Calculated properties

[r2SCAN+rVV10//rev-vdW-DF2] SiH2F(ads) → SiH2(ads) + F(ads) on Si-terminated tetragonal WSi2(112) (remark: not checked against measurements): reaction energy (each species adsorbed separately) = -0.66 eV
[optB88-vdW//rev-vdW-DF2] CHCHC* → CCHC* + H* on Rh(111) precovered with 2.0 CN/nm², lateral cell area: 1.01 nm² (remark: not checked against measurements): reaction energy (each species adsorbed separately) = 0.44 eV
[RPBE//rev-vdW-DF2] reaction Al(C2H5)2(dmap)* → Al(C2H5)2* + dmap* on Al/Ni-terminated NiAl(110), dmap: 1-dimethylamino-2-propoxide (remark: this method puts whole depositions too far uphill): reaction energy (each species adsorbed separately) = 0.23 eV
[RPBE//r2SCAN+rVV10] pristine Ru(0001), reaction C6H9* + H2O → hexyne + OH* at a full inhibitor layer of 3-hexyne (bound by hexyne → C6H9* + ½ H2; 3.2 per nm²), slab cell with a surface area of 1.57 nm² (remark: r2SCAN+rVV10 missed its lab check on layers' densities and losses): reaction energy (from the separated reactants to the adsorbed products) = 0.26 eV, reaction energy (from the separated reactants to the separated products) = 0.06 eV, reaction energy (from the separated reactants to the separated products, with the surface annealed) = -0.22 eV, desorption energy of the gaseous product = -0.20 eV
[r2SCAN+rVV10//rev-vdW-DF2] surface decomposition of Ta(CH3)* to Ta(CH2)* + H* on the Al termination of Al3Ta(110) (remark: this method puts whole depositions too far uphill): reaction energy (each species adsorbed separately) = 0.44 eV
[rev-vdW-DF2 on r2SCAN+rVV10 geometries] InGaZnO4 in the amorphous state, reaction Zn-O + H2O → Zn-OH + H-O of one molecule with one Zn-O bond, one scissile bond (1.97 Å, chosen for a low TS), attacked Zn center bound to 4 O, leaving-group O to 2 Zn and 2 In at 84°, 113° and 166° to the scissile bond (remark: the same calculation in r2SCAN+rVV10 missed its lab check on reaction energies; a learned potential made the glass; other bonds change too; the search is unsure in glasses with a metal; the attacked bond doesn't fully break): reaction energy (from the free gas and the empty glass, negative if favourable) = -0.24 eV
[optB88-vdW//r2SCAN+rVV10] bare TiN(100), reaction ZrCl4 → ZrCl3* + Cl* at a full inhibitor layer of butanethiol (bound by BuSH → C4H9S* + ½ H2; 5.6 per nm²), less one molecule per cell,, 1.78 nm² cell (remark: not checked against measurements; other bonds change too; the inhibitors move aside, over an unknown barrier; the reference layer relaxed to a lower form): reaction energy (from the separated reactants to the adsorbed products) = -0.54 eV
[r2SCAN+rVV10//rev-vdW-DF2] BO* dissociation to B* and O* on the W(110) surface (remark: not checked against measurements): reaction energy (each species adsorbed separately) = -0.58 eV
[r2SCAN+rVV10//rev-vdW-DF2] CHCHCHCHCC* dissociation to CHCCHCHCC* + H* at the (110) surface of molybdenum (remark: not checked against measurements): reaction energy (each species adsorbed separately) = -0.95 eV
[rev-vdW-DF2 on r2SCAN+rVV10 geometries] fluorine-doped silicate glass (SiOF) with 7 at% F (Si36F8O68 supercell), reaction Si-O + H2 → Si-H + H-O of one molecule with one Si-O bond, averaged over 3 representative bonds (remark: the same calculation in r2SCAN+rVV10 missed its lab check on reaction energies; the glass is a bond-switching model): reaction energy (from the free gas and the empty glass, negative if favourable) = 1.14 eV
[r2SCAN on r2SCAN+rVV10 geometries] a-SiO_x with x = 1.75 (simulation cell: Si40O70), reaction Si-O + HF → Si-F + H-O of one molecule with one Si-O bond, minimum encountered when sampling such bonds (remark: the same calculation in r2SCAN+rVV10 missed its lab check on reaction energies; the glass is a bond-switching model): reaction energy (from the free gas and the empty glass, negative if favourable) = -0.88 eV
[r2SCAN+rVV10//rev-vdW-DF2] the reaction SiH3* → SiH2* + H* on Si/Ti-terminated Ti5Si3(0001) (remark: not checked against measurements; run without spin, with rev-vdW-DF2's change with spin added; the program warned about an electronic state): reaction energy (each species adsorbed separately) = -0.67 eV
[r2SCAN+rVV10//rev-vdW-DF2] SiCl2SiCl3(ads) → SiCl3(ads) + SiCl2(ads) on Si-terminated t-MoSi2(112) (remark: not checked against measurements): reaction energy (each species adsorbed separately) = -0.58 eV
[r2SCAN+rVV10//rev-vdW-DF2] *C2H4 + *O → *CH2CH + *OH on Cu(111) (remark: not checked against measurements): reaction energy (each species adsorbed separately) = -0.02 eV
[RPBE//rev-vdW-DF2] loss of one H atom from adsorbed COH to the surface, forming CO* and H*, on Al-terminated CuAl2(001) (θ phase) (remark: not checked against measurements): reaction energy (each species adsorbed separately) = 0.04 eV
[optB88-vdW//rev-vdW-DF2] cyclo[CH2CH2CH2CH2CH](ads) → cyclo[CH2CH2CH2CHCH](ads) + H(ads) over Si-terminated NbSi2 (10-12) (remark: not checked against measurements): reaction energy (each species adsorbed separately) = 0.23 eV